First-principles data

crystal; symmetry; method; remark; energy of mixing ΔE_mix (reference states: ScGa2AlO6 and ScGa2InO6, both in space group C2/c) [meV/atom]
AlGa4InO12Sc2; C2, monoclinic; HSE06; doubtful: it includes the strain energy of another functional's geometry; 17.52